TiPdGe in P$\bar{6}$2m, hexagonal, (10$\bar{1}$0)-oriented surface, slab thickness = 15.4 Å | PET-MAD-S 1.6 (machine-learned potential) | surface formation energy: 1.93 J m⁻²